Computed values

## C-doped hBN (dopants on B sites (-1,-2), (-3,-3) and N sites (-1,-2), (-1,-3)) at a lattice strain of (−1, −1)%
ΔSCF with r2SCAN results
triplet above the ground state: 0.985 eV